Task: estimate the LAK result for CdPbSSe in Pmm2.
Answer: calculated minimum direct band gap 1.782 eV

Q: What does DFT-LDA give for Al4N3P in Pm (ε_biax = +1% in the (001) plane)?
A: The calculated minimum direct band gap is 0.498 eV.

Task: estimate the GW (G0W0@PBE) result for YNbO4 in P-4m2 (at 20 GPa).
Answer: calculated minimum direct band gap 3.333 eV
As measured, YNbO4 (C2/c) at ambient pressure has an optical gap of 4.4 eV (luminescence excitation spectrum).

Q: What does HSE06@PBE give for AlBP2 in Amm2?
A: The calculated minimum direct band gap is 1.543 eV.

Task: estimate the r²SCAN result for Ba3GaPO7 in P63mc.
Answer: calculated minimum direct band gap 3.682 eV

Task: estimate the GGA-PBE result for Sc3Al2GaN6 in R3.
Answer: calculated minimum direct band gap 2.744 eV

Task: estimate the GW (G0W0@PBE) result for InBN2 in P3m1 (lattice parameters set to GaBN2 values).
Answer: calculated minimum direct band gap 2.594 eV

Task: estimate the HSE06@PBE result for Sn2S3Se in P3m1.
Answer: calculated minimum direct band gap 1.655 eV